- CrSeI (P21/m), sheet, 2 layers: LDA total magnetic moment per atom 1.00 μB per atom
- Cs1 Cu1 Se1(100) surface (Cmcm), 10.9 Å thick layer: HSE06 mean distance to the closest neighbouring atom 2.671 Å, separation of the film's two opposite outermost atomic planes 8.674 Å, smallest interatomic separation 2.274 Å
- BiSeBr (P63mc), sheet, 2 layers: HSE12 calculated band-gap energy 2.10 eV; vs experiment: bulk BiSeBr (Pnma): optical gap = 1.54 eV (light polarised E perpendicular to c)
- Ir1 Y1 Zn1 (P31m), neutral Y-on-Ir antisite (YIr) (next to 3 Y and 6 Zn), supercell size: 27 atoms: LDA density of states within about 0.4 eV of the Fermi energy 0.596 states/eV per atom
- Sb8 Se3 (C2/m), neutral Sb vacancy (VSb) (site 1 of 4), supercell size: 44 atoms: r2SCAN+rVV10 density of states within about 0.4 eV of the Fermi energy 0.217 states/eV per atom
- S1 Te3 Zn4 (P1), neutral S vacancy (VS), 32-atom simulation cell, with respect to the elemental phases: PET-MAD-S 1.6 (machine-learned potential) E$_{f}$ 3.79 eV
- P1 Rh1 Y1 (I4$_{1}$md): r2SCAN cell length a 3.953 Å, c lattice constant 14.19 Å, mass per unit volume 6.674 g cm⁻³, mean distance to the closest neighbouring atom 2.547 Å, average distance from Y to its 12 nearest neighbors 3.051 Å
- La3 O2 Sn1 (I4/mmm), N atom occupying an O lattice site (NO), 1 out of 10: PBEsol density of states within about 0.4 eV of the Fermi energy 0.373 states/eV per atom
- Cu3 Sr1 (C2/m), Ba atom occupying a Sr lattice site (BaSr) (20-fold site), 1 out of 9: r2SCAN cell length a 9.331 Å, length of lattice vector b 5.387 Å, c lattice constant 8.952 Å, mean dopant-site bond length (CN = 20) 3.325 Å, atomic volume change ΔΩ/Ω$_{0}$ 1.198 %
- Br5 In1 Sn2 (Fmmm), Pb atom occupying an In lattice site (PbIn), 1 out of 4: PBEsol (remark: doubtful: the moment doesn't fit the electron count, so bands are partly filled on this k-mesh) total magnetic moment per cell 0.505 μB, maximum local spin moment 0.045 μB
- Nb2 Ni3 Si1 (P6$_{3}$/mmc): r2SCAN density of states within about 0.4 eV of the Fermi energy 1.218 states/eV per atom
- Al8 Cr1(001) surface (I4/mmm), 7.8 Å thick layer: r2SCAN density of states within about 0.2 eV of the Fermi energy 0.438 states/eV per atom, maximum local spin moment 3.783 μB
- Ir1 Sn2 (Fm$\bar{3}$m), W atom occupying a Sn lattice site (WSn), 1 out of 16: HSE06 (remark: doubtful) energy of substitution 0.66 eV
- Ge1 Mg2 O6 Sn3 (Cm): SevenNet-l3i5 (machine-learned potential) average volume per atom 17.9 Å³ per atom
- Hf6 N5 (C2/m), neutral Hf self-interstitial (Hf$_{i}$), 33-site supercell, μ_N at the N-rich limit: PET-OMat-S (machine-learned potential) E$_{f}$ 13.79 eV
- Ag2 Ba1 In4 Pd1(10$\bar{1}$0) surface (R$\bar{3}$m), 4.0 Å thick layer: BLYP density of states within about 0.2 eV of the Fermi energy 0.668 states/eV per atom
- Bi3 In1 Te4(100) surface (I4/mmm), 12.8 Å thick layer: HSE03 calculated band-gap energy 0.00 eV
- Cr1 N5 Ti4(110) surface (I4/mmm), 8.4 Å thick layer: PBEsol (remark: not the ground state) work function 3.09 eV
- Ba2 Pt1 Si1(010) surface (Amm2), 10.1 Å thick layer: PBEsol surface energy σ 0.66 J/m2
- Ga1 Ge1 Sn1 Y2 (P2$_{1}$/m), Al atom occupying a Ga lattice site (AlGa), 1 out of 6: HSE06 energy of substitution 0.35 eV
- IrSb (P63/mmc): optPBE-vdW density of states within about 0.2 eV of the Fermi energy 0.484 states/eV per atom, mean Fermi speed 7.391 10⁵ m/s
- Hf2ZrTi5N8 (R3m), W substituting for Ti (site 5 of 5), 20% W: r2SCAN+SOC density of states within about 0.4 eV of the Fermi energy 0.396 states/eV per atom
- Cu1 Mo1 Nb1 W1 (F$\bar{4}$3m), Co atom occupying a Cu lattice site (CoCu), 1 out of 8: PBEsol (remark: doubtful: the moment doesn't fit the electron count, so bands are partly filled on this k-mesh) calculated HOMO-LUMO gap 0.000 eV
- Ta5Nb3C2N2 (P3m1): r2SCAN density of states within about 0.4 eV of the Fermi energy 0.370 states/eV per atom